We ran PBEsol on BaRhZn2 (R3m) (on the lattice of BaRhCu2) and found that its product of resistivity and electron mean free path in the ab plane is 16.70 10⁻¹⁶ Ω m² and its ρλ along the c-axis is 35.37 10⁻¹⁶ Ω m².

We ran r2SCAN on Sn2S3 (C2/m) and found that its N(E) within ~0.4 eV of EF is 0.309 states/eV per atom.

We ran WC on L12-ordered CoPd3 and found that its N(E) within ~0.2 eV of EF is 1.647 states/eV per atom, its spin polarization near EF is -66.30 % and its maximum site-projected spin moment is 2.101 μB. When CoPd3 (phase not stated) is measured, the ordered moment is 2 μB (for Co, neutron diffraction).

When SnSi6C (P3m1, #156) (at 15 GPa) is calculated with HSE06, the N(E) within ~0.2 eV of EF is 0.129 states/eV per atom.

We ran r2SCAN on scheelite ScVO4 (-2% biaxial strain parallel to (110)) and found that its low-frequency dielectric constant is 22.8.

When Ni5Pb (Cmmm, #65) is calculated with PBEsol, the formation energy from the elements is 0.13 eV/atom.

We ran HSE06 on Ni5SiAs (P4/mmm, #123) (uniaxially strained by -0.5% along [001]) and found that its lowest zone-center optical phonon frequency (negative if imaginary) is 142.8 cm-1.

When In3AlSe6 (R3) is calculated with r²SCAN-L (remark: doubtful: the gap is so narrow that the bands may be crossed or inverted), the computed lowest direct bandgap is 0.207 eV.